α-quartz SiO2 (space group P3221), Al on Si's site next to interstitial H, net spin 1 μB at charge -1 and 0 μB at charge -2 | HISS (remark: one charge is never the lowest (negative U); the pair isn't bound at some charges; one vibration describes it poorly; such values missed their lab check) | Huang–Rhys factor S for relaxation in charge state -1 from the geometry of charge state -2 67 | effective phonon energy ħΩ in charge state -1, along the -1/-2 configuration coordinate 39 meV | Huang–Rhys factor S for relaxation in charge state -2 from the geometry of charge state -1 35 | effective phonon energy ħΩ in charge state -2, along the -1/-2 configuration coordinate 73 meV | emission FWHM at 0 K for hole capture in charge state -2 0.73 eV
4H-SiC, O–N defect pair (O_{C}–N_{C}), C h site and C k site, spin polarization 1 μB at q=0, 0 μB at q=-1, metastable atomic arrangement at q=0 | DD-r2SCAN (remark: one charge is never the lowest (negative U); it has rearranged away from the named sites; one vibration describes it poorly; from an extrapolated curve; such values missed their lab check) | Huang–Rhys factor S for relaxation in charge state -1 from the geometry of charge state 0 27
θ-Al2O3, vacant Al site (Va_{Al}), Al site with 4 O ligands, mean bond length 1.77 Å, net spin moment 2 μB when the charge is +1 and 3 μB when it is 0 | HISS (remark: the spin is unsure; one vibration describes it poorly; such values missed their lab check) | Huang–Rhys factor S for relaxation in charge state +1 from the geometry of charge state 0 13 | effective phonon energy ħΩ in charge state +1, along the +1/0 configuration coordinate 168 meV | effective phonon energy ħΩ in charge state 0, along the +1/0 configuration coordinate 47 meV
diamond cubic Si (space group Fd-3m), Si–Au defect pair (Si_{i}–Au_{Si}), total magnetic moment 0 μB for q = +1 and 1 μB for q = 0 | DD-r2SCAN (remark: it has rearranged away from the named sites; one charge is never the lowest (negative U); one vibration describes it poorly; from an extrapolated curve; such values missed their lab check) | Huang–Rhys factor S for relaxation in charge state 0 from the geometry of charge state +1 18